Simulation summary

| Crystal | Space group | System | Theory | Remark | Result |
|---|---|---|---|---|---|
| MgAl2Ga intermetallic | No. 119 | same cell size and shape as MgIn2Ga | SCAN | - | density of states within about 0.2 eV of the Fermi level 0.416 states/eV per atom; mean Fermi velocity 12.10 10⁵ m/s |
| Mo2NbS3Se3 | No. 156 | uniaxial strain ∥ [1-100]: -0.5% | GFN1-xTB (tight binding) | doubtful: it relaxed to a cell whose proportions differ from the given one's by over 8% | density of states within about 0.2 eV of the Fermi level 0.509 states/eV per atom; energy relative to the unstrained cell 0.134 meV/atom; uniaxial stress, positive in tension -0.580 GPa |
| NbTaV2C4 | C2/m | - | OFR2 | - | density of states within about 0.2 eV of the Fermi level 0.436 states/eV per atom |
| Bi2ClNdO4 | No. 123 | - | PBEsol | doubtful: the average over energy may be far from the value at the Fermi level itself, and can even change the other way | density of states within about 0.2 eV of the Fermi level 0.863 states/eV per atom |
| NbMoAgAl5 intermetallic | No. 25 | - | r2SCAN | - | density of states within about 0.2 eV of the Fermi level 0.312 states/eV per atom |
| gold tin antimonide AuSnSb | No. 216 | - | PBEsol+D3(BJ) | - | density of states within about 0.2 eV of the Fermi level 0.370 states/eV per atom; mean Fermi velocity 6.530 10⁵ m/s |
| Li8Sn intermetallic | No. 139 | - | r2SCAN | - | density of states within about 0.2 eV of the Fermi level 0.335 states/eV per atom |
| hafnium molybdenum silicide HfMoSi | No. 189 | - | r2SCAN | - | density of states within about 0.2 eV of the Fermi level 0.975 states/eV per atom |
| Fe7Ni2 | P-3m1 | - | PBEsol | - | density of states within about 0.2 eV of the Fermi level 1.155 states/eV per atom; spin polarisation near the Fermi level -65.54 %; largest spin moment on one atom 2.611 μB; magnetocrystalline anisotropy (positive for an easy axis) -0.016 meV/atom; magnetocrystalline anisotropy per volume (positive for an easy axis) -0.236 MJ/m³; orbital moment of the most magnetic element 0.046 μB |
| Sc4RhCu2In intermetallic | No. 166 | +4.5% shear, axes [0001] and [1-100] | r2SCAN | - | density of states within about 0.2 eV of the Fermi level 0.604 states/eV per atom; energy relative to the unstrained cell 4.458 meV/atom; shear stress 1.765 GPa |
| barium iridium oxide Ba2IrO6 | No. 225 | biaxially strained by +4.5% in the (110) plane | r2SCAN | - | density of states within about 0.2 eV of the Fermi level 0.684 states/eV per atom; energy relative to the unstrained cell 17.91 meV/atom; mean in-plane stress, positive in tension 3.976 GPa |
| BiPTl2 | No. 122 | +3% shear, axes [001] and [110] | r2SCAN | - | density of states within about 0.2 eV of the Fermi level 0.098 states/eV per atom; energy relative to the unstrained cell 2.081 meV/atom; shear stress 0.659 GPa |
| Hf2Co3Ni4 | C2/m | - | WC | - | density of states within about 0.2 eV of the Fermi level 0.959 states/eV per atom; spin polarisation near the Fermi level -27.85 %; largest spin moment on one atom 1.054 μB |
| TaAu3Ni intermetallic | No. 15 | - | r2SCAN | - | density of states within about 0.2 eV of the Fermi level 0.435 states/eV per atom |
| Y2P | P4/nmm | - | SCAN | - | density of states within about 0.2 eV of the Fermi level 0.644 states/eV per atom |
| C2CrN3Ti4 | No. 107 | - | PBEsol | not the ground state | density of states within about 0.2 eV of the Fermi level 0.509 states/eV per atom; spin polarisation near the Fermi level 13.83 %; largest spin moment on one atom 0.884 μB |
| Hf6NO | No. 148 | under an applied pressure of 3 GPa | optB88-vdW | - | density of states within about 0.2 eV of the Fermi level 0.519 states/eV per atom |
| AsBZr2 | No. 63 | - | r2SCAN | - | density of states within about 0.2 eV of the Fermi level 0.361 states/eV per atom |
| iron silicide Fe7Si | No. 139 | - | HSE03 | - | density of states within about 0.2 eV of the Fermi level 0.327 states/eV per atom; spin polarisation near the Fermi level -26.03 %; largest spin moment on one atom 2.856 μB |
| platinum monobismuthide | No. 194 | same cell size and shape as PtSb | HISS+SOC | - | density of states within about 0.2 eV of the Fermi level 0.342 states/eV per atom |
| Ge6PbSi | No. 82 | - | PBEsol | - | density of states within about 0.2 eV of the Fermi level 0.034 states/eV per atom |
| Ag2Cu2Zn | R-3m | on the lattice of Pt2Cu2Zn | r²SCAN+rVV10 | - | density of states within about 0.2 eV of the Fermi level 0.256 states/eV per atom |
| ZrMo3 | Immm | on the lattice of TiMo3 | mBEEF | - | density of states within about 0.2 eV of the Fermi level 0.558 states/eV per atom; mean Fermi velocity 6.791 10⁵ m/s |
| zirconium titanium silicide Zr2TiSi2 | No. 127 | - | r2SCAN | - | density of states within about 0.2 eV of the Fermi level 0.927 states/eV per atom |